When the reaction Ir(Me-amd)(CO)2* → Ir(CO)2* + Me-amd* on Ir(111) precovered with 11.2 Al per nm² (1.61 nm² cell, Me-amd: N,N'-dimethylacetamidinate) is calculated with harmonic transition-state theory on optB88-vdW//rev-vdW-DF2 (remark: the same calculation in rev-vdW-DF2 missed its lab check on clean surfaces' barriers; the surface itself rearranges; an adsorbed state may be short-lived; the search may have missed a lower arrangement of the layer; may be too fast, as any rise to the separated fragments isn't counted), the log₁₀ of the forward rate constant k_f (s⁻¹) at 200 °C is 12.1, the log₁₀ of the forward rate constant k_f (s⁻¹) at 300 °C is 12.4 and the log₁₀ of the forward rate constant k_f (s⁻¹) at 400 °C is 12.5.
When the reaction Ru(tmm)(CO)3* → Ru(CO)3* + tmm* on Ru(10-15) precovered with 8.9 CO per nm² (1.69 nm² cell, tmm: trimethylenemethane) is calculated with harmonic transition-state theory on optB88-vdW//rev-vdW-DF2 (remark: the same calculation in rev-vdW-DF2 missed its lab check on clean surfaces' barriers; an adsorbed state may be short-lived; the saddle has no imaginary mode on a rigid slab; may be too fast, as any rise to the separated fragments isn't counted), the log₁₀ of the forward rate constant k_f (s⁻¹) at 200 °C is 6.1, the log₁₀ of the forward rate constant k_f (s⁻¹) at 300 °C is 7.4 and the log₁₀ of the forward rate constant k_f (s⁻¹) at 400 °C is 8.3.
We ran harmonic transition-state theory on rev-vdW-DF2 on the reaction cyclo[CH(Si)CHCHCHCH]* → (Cp)* + Si* on Mo/Si-terminated tetragonal MoSi2(110) (remark: this method missed its lab check on barriers) and found that its log₁₀ of the forward rate constant k_f (s⁻¹) at 200 °C is 9.8, its log₁₀ of the forward rate constant k_f (s⁻¹) at 300 °C is 10.4, its log₁₀ of the forward rate constant k_f (s⁻¹) at 400 °C is 10.8 and its common logarithm of the rate constant of the back reaction in s⁻¹ per site, at 300 °C and unit coverages is 8.3.
When the reaction Si2Cl6* → 2 SiCl3* on Si-terminated CoSi2(111) precovered with 2.7 Me-amd per nm² (1.49 nm² cell, Me-amd: N,N'-dimethylacetamidinate) is calculated with harmonic transition-state theory on optB88-vdW//rev-vdW-DF2 (remark: the same calculation in rev-vdW-DF2 missed its lab check on clean surfaces' barriers; the layer has a lower arrangement that the search missed; the barrier may be too low, as DFT didn't follow the whole path; may be too fast, as any rise to the separated fragments isn't counted), the log₁₀ of the forward rate constant k_f (s⁻¹) at 200 °C is 7.8, the log₁₀ of the forward rate constant k_f (s⁻¹) at 300 °C is 8.9, the log₁₀ of the forward rate constant k_f (s⁻¹) at 400 °C is 9.7 and the log10 of the probability of reaction per impinging gas molecule at 300 °C, provided the layer does not block it is -1.2.
When HCOOH* → HCOO* + H* on Cp-precovered Rh(211) (1.7 Cp/nm²) (1.78 nm² surface supercell) is calculated with harmonic transition-state theory on optB88-vdW//rev-vdW-DF2 (remark: the same calculation in rev-vdW-DF2 missed its lab check on clean surfaces' barriers; the search may have missed a lower arrangement of the layer), the log₁₀ of the forward rate constant k_f (s⁻¹) at 200 °C is 11.7, the log₁₀ of the forward rate constant k_f (s⁻¹) at 300 °C is 12.0, the log₁₀ of the forward rate constant k_f (s⁻¹) at 400 °C is 12.1 and the common logarithm of the rate constant of the back reaction in s⁻¹ per site, at 300 °C and unit coverages is 3.1.
We ran harmonic transition-state theory on optB88-vdW//rev-vdW-DF2 on the surface step Al(CH3)2Cl2* → Al(CH3)Cl2* + CH3* on aluminum/copper-terminated θ-CuAl2(101) (remark: the same calculation in rev-vdW-DF2 missed its lab check on barriers; DFT didn't follow the whole path) and found that its log₁₀ of the forward rate constant k_f (s⁻¹) at 200 °C is 4.0, its log₁₀ of the forward rate constant k_f (s⁻¹) at 300 °C is 5.4, its log₁₀ of the forward rate constant k_f (s⁻¹) at 400 °C is 6.4 and its common logarithm of the rate constant of the back reaction in s⁻¹ per site, at 300 °C and unit coverages is 2.7.
When SiCl4(ad) → SiCl3(ad) + Cl(ad) on Co/Si-terminated CoSi(100) precovered with PF3 at 3.4 × 10¹⁴ cm⁻² (1.17 nm² surface supercell) is calculated with harmonic transition-state theory on rev-vdW-DF2 (remark: this method missed its lab check on clean surfaces' barriers; DFT didn't follow the whole path; may be too fast, as any rise to the separated fragments isn't counted), the log₁₀ of the forward rate constant k_f (s⁻¹) at 200 °C is 7.0, the log₁₀ of the forward rate constant k_f (s⁻¹) at 300 °C is 7.8 and the log₁₀ of the forward rate constant k_f (s⁻¹) at 400 °C is 8.4.
When the reaction MoH2(EtCp)2* + O* → MoH2(EtCp)* + cyclo[C(CH2CH3)(O)CHCHCHCH]* on Mo(110) precovered with 9.1 O per nm² (1.75 nm² cell) is calculated with harmonic transition-state theory on r²SCAN+rVV10//rev-vdW-DF2 (remark: the same calculation in rev-vdW-DF2 missed its lab check on clean surfaces' barriers; an adsorbate's ring lies on the surface, and has nearly left its metal; the barrier may be too low, as DFT didn't follow the whole path; DFT didn't follow the whole path; may be too fast, as any rise to the separated fragments isn't counted), the log10(k_f/s⁻¹) at 200 °C, per site at unit coverages is -9.5, the log10(k_f/s⁻¹) at 300 °C, per site at unit coverages is -5.8 and the log10(k_f/s⁻¹) at 400 °C, per site at unit coverages is -3.2.
We ran harmonic transition-state theory on r²SCAN+rVV10//rev-vdW-DF2 on Rh(CH2CHCH2)(CO)2* → Rh(CH2CHCH2)(CO)* + CO* on the Al/Rh-terminated RhAl(110) surface with 15.8 preadsorbed Al atoms/nm² (1.01 nm² surface supercell) (remark: the same calculation in rev-vdW-DF2 missed its lab check on clean surfaces' barriers; the surface itself rearranges; may be too fast, as any rise to the separated fragments isn't counted) and found that its log₁₀ of the forward rate constant k_f (s⁻¹) at 200 °C is 7.2, its log₁₀ of the forward rate constant k_f (s⁻¹) at 300 °C is 8.1, its log₁₀ of the forward rate constant k_f (s⁻¹) at 400 °C is 8.7 and its log10 of the reactive sticking coefficient at 300 °C is 0.0.
When N(CH3)2 transfer from adsorbed AlH2(N(CH3)2) to the Al-terminated NiAl(100) surface (leaving adsorbed AlH2) is calculated with harmonic transition-state theory on r²SCAN+rVV10//rev-vdW-DF2 (remark: the same calculation in rev-vdW-DF2 missed its lab check on barriers), the log₁₀ of the forward rate constant k_f (s⁻¹) at 200 °C is 3.0, the log₁₀ of the forward rate constant k_f (s⁻¹) at 300 °C is 4.9, the log₁₀ of the forward rate constant k_f (s⁻¹) at 400 °C is 6.2, the common logarithm of the rate constant of the back reaction in s⁻¹ per site, at 300 °C and unit coverages is 5.0 and the log10 of the reactive sticking coefficient at 300 °C is 0.0.
We ran harmonic transition-state theory on rev-vdW-DF2 on the reaction Ru(CO)* → Ru* + CO* on Al-terminated RuAl(100) precovered with 16.7 O per nm² (1.07 nm² surface supercell) (remark: this method missed its lab check on clean surfaces' barriers; the surface itself rearranges; the layer rearranges into a lower form than its reference; the layer has a lower arrangement that the search missed; counts from the reactant's rearranged layer; the top may be too high, as its layer is in a higher form than the reactant's; only an estimate, as no saddle converged; may be too fast, as any rise to the separated fragments isn't counted) and found that its log₁₀ of the forward rate constant k_f (s⁻¹) at 200 °C is -3.6, its log₁₀ of the forward rate constant k_f (s⁻¹) at 300 °C is -0.7 and its log₁₀ of the forward rate constant k_f (s⁻¹) at 400 °C is 1.3.
We ran harmonic transition-state theory on rev-vdW-DF2 on the reaction TiI2* → TiI* + I* on Si/Ti-terminated Ti5Si3(0001) (remark: this method missed its lab check on barriers) and found that its log₁₀ of the forward rate constant k_f (s⁻¹) at 200 °C is 11.7, its log₁₀ of the forward rate constant k_f (s⁻¹) at 300 °C is 11.8 and its log₁₀ of the forward rate constant k_f (s⁻¹) at 400 °C is 11.9.
When the reaction Hf(NH)F4* + H* → Hf(NH)F3* + HF* on Hf/N-terminated HfN(100) is calculated with harmonic transition-state theory on optB88-vdW//rev-vdW-DF2 (remark: the same calculation in rev-vdW-DF2 missed its lab check on barriers; freeing the products takes more than this barrier; only an estimate, as no saddle converged; a reactant or product has no intact minimum), the log10(k_f/s⁻¹) at 200 °C, per site at unit coverages is -21.2, the log10(k_f/s⁻¹) at 300 °C, per site at unit coverages is -15.2 and the log10(k_f/s⁻¹) at 400 °C, per site at unit coverages is -10.9.
We ran harmonic transition-state theory on optB88-vdW//rev-vdW-DF2 on the CHCHC–H bond-breaking step CH2CHC* → CHCHC* + H* on Al-terminated D023-ZrAl3(110) (remark: the same calculation in rev-vdW-DF2 missed its lab check on barriers) and found that its log₁₀ of the forward rate constant k_f (s⁻¹) at 200 °C is -0.1, its log₁₀ of the forward rate constant k_f (s⁻¹) at 300 °C is 2.2, its log₁₀ of the forward rate constant k_f (s⁻¹) at 400 °C is 3.8 and its common logarithm of the rate constant of the back reaction in s⁻¹ per site, at 300 °C and unit coverages is 2.0.
We ran harmonic transition-state theory on r²SCAN+rVV10//rev-vdW-DF2 on the reaction AlCpI2* → AlCpI* + I* on Al-terminated Ni2Al3(10-11) (remark: the same calculation in rev-vdW-DF2 missed its lab check on barriers; an adsorbate's ring lies on the surface, and has nearly left its metal) and found that its log₁₀ of the forward rate constant k_f (s⁻¹) at 200 °C is 11.2, its log₁₀ of the forward rate constant k_f (s⁻¹) at 300 °C is 11.5 and its log₁₀ of the forward rate constant k_f (s⁻¹) at 400 °C is 11.8.
When the reaction cyclo[C(CO)CHCHCHCH]* → cyclo[C(CO)CCHCHCH]* + H* on Pt(111) is calculated with harmonic transition-state theory on optB88-vdW//rev-vdW-DF2 (remark: the same calculation in rev-vdW-DF2 missed its lab check on barriers), the log₁₀ of the forward rate constant k_f (s⁻¹) at 200 °C is 0.7, the log₁₀ of the forward rate constant k_f (s⁻¹) at 300 °C is 3.1, the log₁₀ of the forward rate constant k_f (s⁻¹) at 400 °C is 4.7, the common logarithm of the rate constant of the back reaction in s⁻¹ per site, at 300 °C and unit coverages is 6.8 and the log10 of the reactive sticking coefficient at 300 °C is 0.0.